DFT results

| Crystal | Symmetry | Case | Functional | Remark | Surface energy [J/m²] | measured |
|---|---|---|---|---|---|---|
| intermetallic LiCaMg2 | P4/mmm | (110) face, 7.7 Å thick | PBEsol | - | 0.74 | - |
| 211 MAX phase Zr2AlC | - | (11-20) face, 6.6 Å thick | PBE | doubtful: it includes the strain energy of another functional's geometry | 2.05 | - |
| B1 aluminum nitride | - | (110) face, 4.3 Å thick | BLYP | doubtful: it includes the strain energy of another functional's geometry | 2.93 | - |
| ordered LiCl0.5Br0.5 | P4/mmm | (110) face, 5.3 Å thick | MACE-MPA-0 (machine-learned potential) | - | 0.11 | - |
| ordered Hf0.5Zr0.5C | P4/mmm | (110) face, 9.3 Å thick | PET-OMat-S (machine-learned potential) | - | 1.66 | - |
| NiAgCu2 | P4mm | (110) surface, 5.7 Å film | r2SCAN | - | 1.59 | - |
| ordered Hf0.5Ti0.5Si2 | Amm2 | (010) face, 7.2 Å thick | PBEsol | - | 2.16 | - |
| CuAl7 | R-3m | (11-20) surface, 5.7 Å film | PET-OMAD-S (machine-learned potential) | - | 1.09 | - |
| GeSnO4 | Cmmm | (010) surface, 13.3 Å film | r2SCAN | - | 1.29 | - |
| ordered In0.5Ga0.25Al0.25As | Cm | (010) face, 8.3 Å thick | SevenNet-l3i5 (machine-learned potential) | - | 0.49 | - |
| cadmium manganese sulfide CdMnS2 | R3m | (11-20) face, 6.1 Å thick | PBE | not the ground state | 0.42 | - |
| lanthanum nickel silicide LaNiSi | I4_1md | (110) face, 5.8 Å thick | r2SCAN | - | 1.22 | - |
| ordered Hf0.5Ti0.5NbC2 | C2/m | (010) face, 6.3 Å thick | LDA | doubtful: it includes the strain energy of another functional's geometry | 3.78 | - |
| Al3As2Bi | I-4m2 | (100) face, 4.2 Å thick | PBE | doubtful: it includes the strain energy of another functional's geometry | 0.45 | - |
| ZnSiN2 | R-3m | (11-20) surface, 7.1 Å film | PBE | - | 1.98 | - |
| hafnium tin oxide HfSnO4 | P2_1/m | (001) face, 13.6 Å thick | PBEsol | doubtful: it includes the strain energy of another functional's geometry | 1.33 | - |
| WC-type niobium mononitride | P-6m2 | (11-20) face, 8.9 Å thick | PET-OMat-S (machine-learned potential) | - | 2.71 | - |
| RuO2 | P42/mnm | (001) surface, 7.8 Å film | PBE | - | 1.70 | - |
| In | I4/mmm | (001) surface, 9.0 Å film | PET-OMat-S (machine-learned potential) | - | 0.36 | In (I4/mmm): mean surface energy = 0.674 J/m² (high temperature, near melting point) |
| ordered PbS0.5Se0.5 | P4mm | (110) face, 9.2 Å thick | PET-OMAD-S (machine-learned potential) | - | 0.28 | - |
| ScYN2 | P4/mmm | (110) surface, 11.7 Å film | r2SCAN | doubtful: it includes the strain energy of another functional's geometry | 1.04 | - |
| rhombohedral Sb | R-3m | (11-20) surface, 13.1 Å film | PET-MAD-S 1.6 (machine-learned potential) | - | 0.50 | - |
| intermetallic Mo3Ru3Co | R3m | (11-20) face, 5.4 Å thick | PET-OMat-S (machine-learned potential) | - | 2.39 | - |
| NiPdGe2 | Pmn21 | (100) surface, 7.1 Å film | PET-OMat-S (machine-learned potential) | - | 1.10 | - |